DFT results

| formula | space group | functional | result |
|---|---|---|---|
| Be9 Hf1 Mo2 | #166 | DFT (r2SCAN) | computed band-gap energy (incl. SOC) 0.00 eV |
| Co1 F6 Fr2 Na1 | #12 | r2SCAN+U | Co–F nearest-neighbor distance 1.91 Å; Na–F nearest-neighbor distance 2.30 Å; Fr–F nearest-neighbor distance 3.16 Å |
| Ag1 Ge2 La1 Mn1 | #119 | DFT (r2SCAN) | 5d-projected local density of states at the Fermi level per eV per lanthanum atom 0.57; 4f-projected local density of states at the Fermi level per eV per lanthanum atom 0.085; 3d-projected local density of states at the Fermi level per eV per manganese atom 0.47; 4d-projected local density of states at the Fermi level per eV per silver atom 0.074; 4s-projected local density of states at the Fermi level per eV per germanium atom 0.034; 4p-projected local density of states at the Fermi level per eV per germanium atom 0.23 |
| LiBa2AlSi2 | Ibam | DFT (r2SCAN) | solar energy absorption of an opaque layer 57 %; VLT (10 nm film) 25 %; spectral width of the hyperbolic regime 0.00 eV; average interband dielectric loss factor ε″ over the 800–2500 nm band 7.2 |